Computed values

Crystal & Space group & System & Method & Ionization potential (IP) [eV] \\
\hline
LaCoC & P21/c & (010) surface, 6.2 Å film & r²SCAN & 2.43 \\